According to RPBE, Si substituting for Sc at the Σ3 (112)[1-10] symmetric tilt grain boundary in L12 Al3Sc (0.61 solute atoms per nm²) (remark: not checked against measurements) has a segregation energy at the most favourable site relative to the corresponding bulk Al₃Sc site, negative if bound of -1.80 eV.